Calculated properties

Within DFT (PBEsol), the (100) surface of Nb3MoCN2 (space group Immm) (8.7 Å film) is found to have a vacuum work function of 3.45 eV. Within DFT (PBEsol), the (10-10) surface of Zr2Si (space group P-62m) (12.7 Å film) is found to have a vacuum work function of 3.69 eV. A free-standing 2D crystal of monoclinic TaZr<sub>2</sub>Se<sub>5</sub>Te (space group Cm, No. 8) (thickness of 2 layers) was studied in optPBE-vdW (remark: doubtful), where its vacuum work function equals 5.13 eV. Within DFT (PBEsol), a (010) slab of monoclinic Sc<sub>6</sub>Ge<sub>2</sub>PTe<sub>3</sub> (space group C2/m, No. 12) (film thickness 5.9 Å) is found to have a vacuum work function of 3.99 eV. The (010) surface of ScSbTe (space group Pnma) (8.1 Å film) was studied in DFT (PBEsol), where its vacuum work function equals 4.54 eV. A (101) slab of tetragonal LaMg<sub>3</sub>Ca<sub>2</sub> (space group P4/mmm, No. 123) (film thickness 11.1 Å) was studied in DFT (r2SCAN), where its vacuum work function equals 3.05 eV. A (11-20) slab of trigonal Sn<sub>6</sub>Au<sub>3</sub>Pd (space group P3m1, No. 156) (film thickness 9.0 Å) was studied in DFT (PBEsol), where its vacuum work function equals 4.45 eV. Within DFT (LDA), a thin (10-10)-oriented layer of Sn<sub>2</sub>ZnHf<sub>6</sub> (approximately 13 Å thick, indexed in the ordered unit cell, with In on the outermost Sn sites) is found to have a vacuum work function of 3.84 eV. Within hybrid DFT (HSE06), a (10-11) slab of rhombohedral Cr<sub>6</sub>W<sub>7</sub> (space group R-3m, No. 166) (film thickness 4.1 Å) (remark: doubtful) is found to have a vacuum work function of 4.50 eV. The (10-11) surface of Pd3S2 (space group R32) (8.7 Å film) was studied in DFT (PBEsol), where its vacuum work function equals 4.87 eV. Within HSE06+D3(BJ), a free-standing 2D crystal of monoclinic SnTaS<sub>4</sub> (space group C2/m, No. 12) (thickness 1 layer) (remark: doubtful) is found to have a vacuum work function of 5.60 eV. Within vdW-DF2, a (11-20) slab of trigonal In<sub>3</sub>Pd<sub>4</sub>Mg<sub>2</sub> (space group P-3m1, No. 164) (film thickness 6.8 Å) is found to have a vacuum work function of 4.47 eV. A (110) slab of tetragonal NiSc<sub>2</sub>Mg (space group P4/mmm, No. 123) (film thickness 4.5 Å) was studied in r2SCAN+rVV10, where its vacuum work function equals 3.43 eV. Within r2SCAN+D3(BJ), a (11-20) slab of trigonal Al<sub>6</sub>Cu<sub>3</sub>Rh (space group P3m1, No. 156) (film thickness 4.1 Å) is found to have a vacuum work function of 4.72 eV. The (100) surface of Mg2Si (space group P4/nmm) (6.2 Å film) was studied in mBEEF, where its vacuum work function equals 4.06 eV. A (001) slab of tetragonal AlMnSi (space group P4/nmm, No. 129) (film thickness 17.1 Å) was studied in hybrid DFT (HSE06) (remark: doubtful), where its vacuum work function equals 4.51 eV. A (110) slab of orthorhombic RhMg<sub>2</sub> (space group Cmcm, No. 63) (film thickness 12.4 Å) was studied in HISS, where its vacuum work function equals 3.16 eV. Within optPBE-vdW, a (110) slab of tetragonal Ta<sub>4</sub>ZrC<sub>5</sub> (space group I4/mmm, No. 139) (film thickness 9.0 Å) is found to have a vacuum work function of 3.62 eV. In the lab, Ta0.8Zr0.2C (alloy) shows a work function of 4.01 eV (polycrystal, 1800 K, effective work function for A = 120 A/cm2/K2, vacuum hot-pressed, thermionic emission). Within DFT (r2SCAN), a (001) slab of gamma-FeLiO<sub>2</sub> (space group I4<sub>1</sub>/amd, No. 141) (film thickness 4.1 Å) (remark: doubtful) is found to have a vacuum work function of 4.90 eV. The (001) surface of PtSbAs (space group P21/c) (6.3 Å film) was studied in HISS, where its vacuum work function equals 5.15 eV. Within r2SCAN+rVV10, a (110) slab of monoclinic In<sub>3</sub>Se<sub>2</sub>S<sub>2</sub> (space group C2/m, No. 12) (film thickness 11.1 Å) is found to have a vacuum work function of 5.17 eV. A thin (11-20)-oriented layer of SnInAu<sub>2</sub> (~8 Å thick, indexed on the ordered crystal's axes) was studied in DFT (r2SCAN), where its vacuum work function equals 4.33 eV. Within DFT (r2SCAN), a (100) slab of orthorhombic Ga<sub>3</sub>Mn<sub>2</sub>Ti (space group Cmmm, No. 65) (film thickness 3.8 Å) (remark: doubtful) is found to have a vacuum work function of 4.27 eV. Within DFT (PBEsol), a (100) slab of orthorhombic AlAu (space group Pnma, No. 62) (film thickness 12.4 Å) is found to have a vacuum work function of 4.44 eV.